First-principles data

| formula | space group | theory | result |
|---|---|---|---|
| HfTa$_{2}$NbC$_{4}$ | P2/m | r2SCAN meta-GGA | energy of formation -0.86 eV per atom |
| CuInI4 | R-3m | PBE+D3(BJ) | lattice constant a 4.086 Å; lattice constant c 78.58 Å; density 6.015 g/cm³; mean distance to the nearest neighbour 2.932 Å |